Simulation summary

formula, symmetry, case, functional, remark, result
ZrAgGe, I4/mmm, on the lattice of ZrCuGe, PBEsol, -, electronic density of states near the Fermi level (within about 0.2 eV) 0.258 states/eV per atom
Rh₅Fe, P4/mmm, 5 GPa, PBEsol+DMFT, not the ground state, long-time d-shell moment in the paramagnet (maximum over sites) 1.849 μ_B; instantaneous d-shell moment (maximum over sites) 2.461 μ_B; quasiparticle mass enhancement 2.195
ZnRhF₆, R-3, -, r²SCAN, -, highest spin magnetic moment among all atomic sites 0.741 μ_B
Ba₂AgSbO₆, I4/m, uniaxial strain ε = -1.2% along [001], revTPSS, doubtful, reciprocal of the direction-averaged inverse hole effective mass 1.884 m_e
Ru₄Co₂PtNi, Amm2, -, LDA, -, electronic density of states near the Fermi level (within about 0.2 eV) 1.412 states/eV per atom; electron spin polarization in an energy window around E_F 1.13 %; highest spin magnetic moment among all atomic sites 1.105 μ_B
Ni₂AgCu₂Al₅, C2/m, +1.2% isotropic strain within the (010) plane, PBEsol, -, electronic density of states near the Fermi level (within about 0.2 eV) 0.291 states/eV per atom; ⟨σ_∥⟩ (tension positive) 2.759 GPa
Cs₂LiMnH₆, P-3m1, -, LDA, -, enthalpy of formation -0.31 eV/atom
GdCoPbSi2, Aem2, at 7.5 GPa, HSE06, -, magnetic moment per atom 1.40 Bohr magnetons per atom
ordered La₂Si₀.₅Ge₀.₅Br₂, P2/m, -, HSE06+D3, -, atomic volume 33.8 A^3/atom
ZrTiVN₃, P3m1, -4.5% isotropic strain within the (11-20) plane, WC, -, electronic density of states near the Fermi level (within about 0.2 eV) 0.554 states/eV per atom
Sc2C3N6, R-3c, at 2.5 GPa, r²SCAN, -, m_e* 1.64 m_e
Ca₂FeRh₃, R-3m, -, SevenNet-0 (machine-learned potential), not the ground state, incompressibility 92 GPa
Bi-IV, -, -, PBEsol+D3(BJ), -, electronic density of states near the Fermi level (within about 0.2 eV) 0.547 states/eV per atom
Mg₂Cd₃ZnO₆, P2/m, -, revTPSS, -, computed band gap 0.18 eV
SnW3S7Te, P3m1, -, SCAN+rVV10, -, enthalpy of formation -0.52 eV/atom
Si2CGe, Cmm2, +2% uniaxial strain along [001], r²SCAN, -, atomic volume 15.2 A^3/atom